First-principles data

According to HSEsol, a (1 1 0) slab of Fe4Rh5Zn [P4/mmm] (8.4 Å slab) (remark: doubtful: it includes the strain energy of another functional's geometry) has a specific surface energy of 2.37 J/m^2.
According to vdW-DF3-opt2, the (110) surface of Ta2WAl [P4/mmm] (7.0 Å film) (remark: doubtful: it includes the strain energy of another functional's geometry) has a specific surface energy of 2.44 J/m^2.
According to MACE-MPA-0 (machine-learned potential), a (1 0 0) slab of NbCo3 [Pmmn] (8.2 Å slab) has a specific surface energy of 2.12 J/m^2.
At the MS-PBEl level, a (0 0 1) slab of TaNb2 [I4/mmm] (9.8 Å slab) (remark: doubtful: it includes the strain energy of another functional's geometry) shows a specific surface energy of 2.41 J/m^2.